Calculated properties

Calculations on the B_i–F_Cu defect pair in copper (Fm-3m) (108-site supercell, pair distance 3.49 Å, no shared host neighbors, B coordinated to 6 Cu) with r2SCAN (remark: not checked against measurements; the lone B has another site of nearly the same energy; the interaction reaches far, so further shells and periodic images may matter) yield a binding energy (positive for attraction) of 0.159 eV.
With RPBE on r²SCAN+rVV10 geometries, we obtain for one W atom on a free-standing trigonal-prismatic (1H) MoS2 monolayer lacking one S atom in the upper face and the S atom directly beneath it (remark: the same calculation in r2SCAN+rVV10 missed its lab check) a binding energy at the global-minimum site with respect to the free atom, positive if bound of 4.43 eV, a transition-state energy for penetration relative to the free atom of -1.41 eV, a ΔE_min (ref. adatom on pristine sheet) of -3.12 eV and a saddle-point energy for permeation through the sheet, relative to an adatom on the pristine sheet of -0.10 eV.